Crystal & Case & Method & Remark & Common logarithm of the transition-state theory (TST) rate per bond per second in 1 molar etchant at 80 °C & Common logarithm of the transition-state theory (TST) rate per bond per second in 1 molar etchant at 160 °C \\
\hline
the aqueous cleavage of the Si-N bond of SiF3-NHSi(CH3)3 (a cluster model of SiCN) by H3PO4 & 3 further explicit waters, etchant at 1 mol/L, associative path & r2SCAN-D4/SMD//B3LYP-D4 & this method missed its lab check; the change with temperature is unreliable; rough, as its top isn't a saddle; ωB97M-V's Si-N barriers are far below those from measured etch rates & 3.8 & 5.6 \\